At the r2SCAN-D4//ωB97X-D3(BJ) level, the gas-phase dissociative ionization e⁻ + IMe → C4H5N2⁺ (SMILES C[N+]1=[C-][N]C=C1) + CH3 + 2 e⁻ (parent molecule: 1,3-dimethylimidazol-2-ylidene) shows a 0 K thermochemical threshold energy of 11.27 eV.